Computed values

Task: estimate the DFT-PBEsol result for rhombohedral Cr<sub>3</sub>NiSi<sub>4</sub> in No. 146.
Answer: volumetric mass density 5.863 g/cm³, avg. NN distance r<sub>NN</sub> 2.298 angstrom, unit cell dimension a 6.438 angstrom, length of lattice vector c 7.740 angstrom and mean Cr-site bond distance (CN = 13) 2.590 angstrom

Task: estimate the r2SCAN+rVV10 result for trigonal MoTi<sub>2</sub>SSe<sub>5</sub> in No. 156.
Answer: volumetric mass density 5.445 g/cm³, avg. NN distance r<sub>NN</sub> 2.518 angstrom, unit cell dimension a 3.452 angstrom, length of lattice vector c 18.28 angstrom and mean Mo-site bond distance (CN = 6) 2.563 angstrom